Simulation summary

Q: What does DFT-r2SCAN give for the TiRhPtIn (101) surface (space group I4̄m2) (top layer Pt, then In)?
A: The work function is 4.31 eV.

Task: estimate the r2SCAN+U result for the Ti₂O₃ (011) surface (space group Immm) (top layer O, then Ti, O and Ti).
Answer: outer atoms move out from slab middle (O) -0.10 Å

Q: What does DFT-r2SCAN give for the (Hf(Si)–S(O)) defect complex in alpha-quartz SiO₂?
A: The transition level above valence band (+1/0) is 1.31 eV.

Q: What does r2SCAN+U give for the Zn₂Ni₃O₈ (110) surface (space group C2/m) (top layer O, then O and Zn)?
A: The filled surface states above valence top is 0.27 eV, the empty surface states below conduction bottom is 0.26 eV and the tensile surface stress averaged over directions is 1.6 N/m.

Task: estimate the r2SCAN with HSE06 band edges result for the point defect O(N) in Y(CN₂)F (space group P2₁/m) (site 2e at 0.56 0.25 0.78).
Answer: emission width at 300 K (hole capture at charge -1) 0.92 eV

Q: What does r2SCAN+rVV10 give for Sr₂IrCu (space group R3m)?
A: The exfoliation energy is 45.7 meV/Å², the exfoliation energy is 178 meV/atom, the layer states at Fermi level is 0.76 per eV per atom, the layer work function is 2.97 eV and the layer net moment is 0.86 μB per formula unit.

Q: What does DFT-r2SCAN give for the Fe₃S (100) surface (space group I4̄) (top layer Fe, then S and Fe)?
A: The outer atoms move out from slab middle (Fe) is -0.47 Å.

Task: estimate the DD-RSH-CAM result for the point defect Hᵢ in PtSi₃P₂ (space group P1).
Answer: transition level above valence band (+1/0) 0.79 eV and transition level below conduction band (+1/0) 0.01 eV